Crystal	Space group	Functional	Result
BiInSr4	Pmmn, no. 59	r2SCAN meta-GGA	fraction of incident sunlight absorbed by an opaque specimen 54 %; fraction of daylight transmitted by a 10-nm-thick film 38 %; hyperbolic bandwidth 0.00 eV; average interband ε₂ between 800 and 2500 nm 18
MnY4Zn	P-1, no. 2	r2SCAN meta-GGA	average Bader volume of Y 23.2 Å³; average Bader volume of Mn 31.0 Å³; average Bader volume of Zn 36.6 Å³
MgNi11	C2/m	r2SCAN meta-GGA	DOS at E_F 0.96 per eV per atom
W2Co5Rh	Amm2	r2SCAN meta-GGA	D(E_F) with spin-orbit interaction 0.60 per eV per atom; cohesive energy with SOC 5.40 eV per atom
Ti4Co5In	P4/mmm	r2SCAN meta-GGA	average net Bader charge per Ti atom 1.34 e; average net Bader charge per Co atom -1.11 e; average net Bader charge per In atom 0.16 e
AcReH9	P63/mmc	r2SCAN meta-GGA	6d orbital population per Ac atom (occupied states) 1.8; occupied Ac 6d band centre relative to E_F -5.68 eV; 5f orbital population per Ac atom (occupied states) 0.5; occupied Ac 5f band centre relative to E_F -5.55 eV; 5d orbital population per Re atom (occupied states) 6.0; occupied Re 5d band centre relative to E_F -5.88 eV
SrFeN2	P-1	r2SCAN shifted to the HSE06 gap	calculated absorption onset relative to the band gap 0.07 eV; direct absorption onset at α = 10 μm⁻¹ 1.33 eV; absorption coefficient at 589 nm from direct transitions 43 per μm; limiting efficiency of a 0.5-micrometre-thick solar cell based on the direct absorption spectrum 29.8 %
IIrTe	P2_1/m, no. 11	r2SCAN+rVV10	formation energy relative to the convex hull 57 meV per atom; cohesive energy per atom 4.07 eV per atom; mass density 8.86 g/cm3; formation energy E_f calculated with spin–orbit coupling (SOC) -0.184 eV per atom
Cl8Co2CsCu	R-3, no. 148	r2SCAN+U+rVV10	hole effective mass in the ab plane 3.2 mₑ; c-axis hole mass m_h,c 6.3 mₑ
F7HK2Ti	P2_1/m, no. 11	r2SCAN meta-GGA	3p orbital population per K atom (occupied states) 6.0; occupied K 3p band center relative to the valence band maximum -8.73 eV; 3d orbital population per Ti atom (occupied states) 1.7; occupied Ti 3d band center relative to the valence band maximum -2.32 eV; 1s orbital population per H atom (occupied states) 0.3; occupied H 1s band center relative to the valence band maximum -4.91 eV
Cd2GaPd	P6_3/mmc, no. 194	r2SCAN meta-GGA	average net Bader charge per Pd atom -0.78 e; average net Bader charge per Cd atom 0.26 e; average net Bader charge per Ga atom 0.26 e
La2O6SnZn	R-3, no. 148	r2SCAN meta-GGA	volume 13.0 Å^3/atom
C9H6Br2Cl2N4O2	P-1	r2SCAN+rVV10	minimum carbon–bromine bond distance d_min 1.84 Å
C15H12F3N3	P-1, no. 2	HSE06 hybrid DFT	calculated bandgap energy 3.16 eV
As2SbSr2	P4/mbm, no. 127	r2SCAN+rVV10	D(E_F) with spin-orbit interaction 0.57 per eV per atom
B6MnO18Sr6Y	P-1, no. 2	r2SCAN+U	average electron effective mass 40.00 mₑ
CaAgSn2Te4	P2/m	r2SCAN+rVV10	D(E_F) with spin-orbit interaction 0.24 per eV per atom
BaCaNb4O12	P4/mmm, no. 123	r2SCAN meta-GGA	5p orbital population per Ba atom (occupied states) 5.9; occupied Ba 5p band center relative to the valence band maximum -10.45 eV; 4d orbital population per Nb atom (occupied states) 2.5; occupied Nb 4d band center relative to the valence band maximum -3.81 eV; 2p orbital population per O atom (occupied states) 4.9; occupied O 2p band center relative to the valence band maximum -2.36 eV
BrDyH2	R-3m, no. 166	r2SCAN+rVV10	average Bader volume of Dy 14.6 Å³; average Bader volume of H 7.5 Å³; average Bader volume of Br 32.0 Å³
α-Cl2Hg3S2	I2_13, no. 199	r2SCAN with spin–orbit coupling	valence-band spin-splitting energy 40 meV; magnitude of the conduction-band spin splitting 0.00 meV
TaNb2W	P2/m	r2SCAN meta-GGA	formation energy from the elements -0.02 eV per atom
O7P2Pu	Pa-3, no. 205	r2SCAN meta-GGA	magnetic moment on the plutonium atom 3.54 Bohr magnetons
Fr4CdNi3F12	R-3m	r2SCAN+U	minimum nickel–fluorine bond distance d_min 2.01 Å; minimum cadmium–fluorine bond distance d_min 2.28 Å; minimum francium–fluorine bond distance d_min 3.10 Å
Ag2PaRb2Se4	C2/m, no. 12	r2SCAN+rVV10 shifted to the HSE06 gap	calculated absorption onset relative to the band gap 0.95 eV; direct absorption onset at α = 10 μm⁻¹ 3.76 eV; absorption coefficient at 589 nm from direct transitions 0.57 per μm; limiting efficiency of a 0.5-micrometre-thick solar cell based on the direct absorption spectrum 10.0 %